{"formula": "alpha-stannous oxide", "case": "complex formed by O-site F and a H interstitial (F_O–H_i), net charge 0 e", "xc": "r²SCAN", "remark": "such values missed their lab check, which had only other elements", "initial-state Sn 3d binding-energy shift from the perfect crystal (mean over 2 atoms 2.3 Å from the defect's centre) [eV]": -0.05, "initial-state Sn 3d binding-energy shift from the perfect crystal (mean over 2 atoms 2.5 Å from the defect's centre) [eV]": -0.02, "initial-state Sn 3d binding-energy shift from the perfect crystal (mean over 2 atoms 4.2 Å from the defect's centre) [eV]": -0.01, "initial-state Sn 3d binding-energy shift from the perfect crystal (mean over 2 atoms 4.3 Å from the defect's centre) [eV]": -0.08, "initial-state Sn 3d binding-energy shift from the perfect crystal (mean over 2 atoms 4.4 Å from the defect's centre) [eV]": 0.07}